Computed values

- clean (111) surface of copper, reaction Ru(tmm)(CO)3 → Ru(tmm)(CO)2* + CO* (Ru(tmm)(CO)3 = tricarbonyl(trimethylenemethane)ruthenium) at a full inhibitor layer of butyltrihydroxysilane (bound by Si(nBu)(OH)3 → SiC4H11O3* + ½ H2; 5.4 per nm²), less one molecule per cell,, 1.48 nm² supercell, gas pressure 10 Pa: transition-state theory on rev-vdW-DF2//r2SCAN+rVV10 (remark: not checked against measurements; a lower path may exist; a surface atom is drawn up, over an unknown barrier; from a constrained structure, not a true saddle; the final products' energy is unknown; the inhibitors move aside, over an unknown barrier; the reference layer relaxed to a lower form; with estimated vibrations) log10(net TOF / s⁻¹) at 150 °C, without competing reactions -48.0, log10(net TOF / s⁻¹) at 250 °C, without competing reactions -39.1, log10(net TOF / s⁻¹) at 350 °C, without competing reactions -32.9